1. HfP₂S₆ [Fdd2]: PBE electron effective mass 1.59 m_0
2. Zn2SnGeO6 [R3]: PBE (remark: doubtful) directionally averaged hole effective mass (harmonic mean) 2.721 m_0
3. ordered Al₀.₇₅In₀.₂₅N [Pm3̄m], -3% uniaxial strain along [110]: SCAN calculated Eg (direct) 4.124 eV
4. NbW [Cmmm], -1.5% uniaxial strain along [010]: optB88-vdW (remark: without LO-TO splitting) top zone-centre optical mode 226 1/cm